Calculated properties

r2SCAN gives Ca₅MgNi₄ (space group C2/m) a C44 of 13.8 GPa, a C55 of 20.4 GPa, a C66 of 17.2 GPa, a C15 of 0.0 GPa, a C25 of 3.0 GPa and a C35 of -2.7 GPa.

r2SCAN+rVV10 predicts that Ga₂AtBr (space group C2/m) has a zz component of the At electric-field-gradient tensor in its principal axis system of -94.3 ×10²¹ V/m², an asymmetry parameter η of the At EFG tensor of 0.52, a zz component of the Br electric-field-gradient tensor in its principal axis system of -26.5 ×10²¹ V/m², an asymmetry parameter η of the Br EFG tensor of 0.08, a magnitude of the Br quadrupole coupling constant of 198 MHz and a highest-frequency Br NQR line of 98.9 MHz.

r2SCAN gives Y₂Ni₉Al (space group Cmmm) a distance between nearest nickel atoms of 2.42 Å, a NN Ni–Al separation of 2.43 Å and a NN Y–Ni separation of 2.78 Å.

r2SCAN predicts that Ni14ZnSn (space group P4/mmm) has a spontaneous magnetization of 0.55 T and an electron spin polarisation at ε_F of -70 %.

r2SCAN predicts that Rb₂Li₂HfO₄ (space group C2/m) has a conduction-band effective mass of 0.82 mₑ.

r2SCAN gives CrPd₃Pt₄ (space group I4/mmm) (remark: metallic, and in good metals electrons carry most of the heat) a Pugh's ductility index (B/G) of 3.02, a longitudinal sound velocity of 4.44 km/s, a transverse wave speed c_T of 2.13 km/s, an average acoustic velocity of 2.39 km/s, a Debye temperature (Θ_D) of 289 K and a minimum lattice thermal conductivity κ_min of 0.80 W m⁻¹ K⁻¹.

r2SCAN gives Pd7Zn3 (space group C2/m) an enthalpy of formation of -0.41 eV atom⁻¹.

r2SCAN gives Cs2RbScF6 (space group Fm-3m) a NN Sc–F separation of 2.02 Å, a NN Rb–F separation of 2.67 Å and a NN Cs–F separation of 3.33 Å.

r2SCAN+rVV10 predicts that CsYBeSe₃ (space group Cmcm) has a volume of 28.6 A^3/atom.

r2SCAN+rVV10 gives BaLaI₅ (space group P2₁/m) an enthalpy of formation of -1.85 eV atom⁻¹.

r2SCAN with spin–orbit coupling gives Tl₃BS₄ (space group C2) a valence-band spin splitting of 63 meV, a conduction band spin-splitting energy of 220 meV and a coefficient α of the linear-in-k spin splitting in the conduction band of 1.2 eV Å.

r2SCAN predicts that LaMgSi (space group C2/m) has a distance between nearest silicon atoms of 2.67 Å, a NN Mg–Si separation of 2.76 Å and a NN La–Si separation of 3.14 Å.

r2SCAN gives Cr2CoB2 (space group Cmmm) a ρλ along the worst axis of 20.6 ×10⁻¹⁶ Ω m² and a spin polarisation of the current of -23 %.

r2SCAN+U gives Fe₃Cr₂Ti(PO₄)₆ (space group P1) a conduction-band effective mass of 8.80 mₑ.

r2SCAN predicts that CaCo4Sb12 (space group Im-3) has an asymmetry parameter η of the Sb EFG tensor of 0.46, a magnitude of the Sb quadrupole coupling constant of 196 MHz and a highest-frequency Sb NQR line of 56.7 MHz.

r2SCAN gives BaBeSiO4 (space group Cm) a zz component of the Ba electric-field-gradient tensor in its principal axis system of 8.98 ×10²¹ V/m², an asymmetry parameter η of the Ba EFG tensor of 0.05, a magnitude of the Ba quadrupole coupling constant of 51.2 MHz, a highest-frequency Ba NQR line of 25.6 MHz, a zz component of the Be electric-field-gradient tensor in its principal axis system of 0.037 ×10²¹ V/m² and an asymmetry parameter η of the Be EFG tensor of 0.92.